titanium trialuminide [I4/mmm], Zr diffusion via vacancies, on Al's site, paired with a vacancy of Al by DFT (r2SCAN) (remark: not checked against measurements; an upper bound; activation energies built on it missed their lab check) → migration barrier within the (001) plane 1.86 eV, Em (3D), upper bound 2.63 eV, energy of the highest solute–vacancy exchange transition state above the lowest-energy solute–vacancy pair 1.27 eV
the Si adatom on Si-terminated FeB-type TiSi(100), ideal cut, lowest-energy termination by RPBE (remark: the same calculation in r2SCAN missed its lab check on pure metals' adatoms; uses lower magnetic states in which it wasn't relaxed; this ideal face wouldn't be stable in equilibrium) → migration barrier along [010] 0.57 eV, energy barrier to migration at right angles to [010] 1.33 eV
nickel monosilicide [Pnma], Ga diffusion via vacancies, on Si's site, paired with a vacancy of Si, axes b < a < c by DFT (r2SCAN) (remark: not checked against measurements; an upper bound; activation energies built on it missed their lab check) → migration energy along [010] 1.48 eV, Em (3D), upper bound 1.55 eV, energy of the highest solute–vacancy exchange transition state above the lowest-energy solute–vacancy pair 0.60 eV
zinc telluride, H_{i} migration, path: the lowest for long-range travel, charge +1 by hybrid DFT (HSE06) (remark: not checked against measurements) → activation barrier for hopping 0.54 eV
PtAl [P2_13], Al_{i} by DFT (r2SCAN) (remark: this method missed its lab check on diffusion in compounds; its lowest form is Al on Pt's site plus Pt interstitial) → activation barrier for hopping 0.57 eV, activation enthalpy of diffusion, ΔHf + ΔHm, at stoichiometry and 300 °C 5.25 eV, diffusion barrier with the lowest metastable state along the pathway as the energy zero 0.02 eV
aluminium nitride, Mg_{i} migration, path: the lowest for long-range travel within one plane, charge +2 by hybrid DFT (HSE06) (remark: not checked against measurements) → activation barrier for hopping 1.83 eV
surface V_Al on HfAl(001) (CrB prototype, Al/Hf termination), ideal cut by DFT-PBEsol (remark: the same calculation in r2SCAN missed its lab check on pure metals' adatoms; this ideal face wouldn't be stable in equilibrium) → migration barrier along [100] 0.72 eV, activation energy for diffusion along [100] (formation + migration), stoichiometric crystal at 300 °C 1.55 eV
diffusion of the Al vacancy along the Σ5 (210)[001] symmetric tilt grain boundary in L12 Al3Sc by DFT-PBEsol (remark: not checked against measurements) → migration barrier along [001] 0.52 eV, migration barrier along [1-20] 0.40 eV, lowest activation energy for migration along the boundary minus that in the bulk -0.59 eV, migration barrier in the easiest direction minus the bulk's, plus the segregation energy -1.48 eV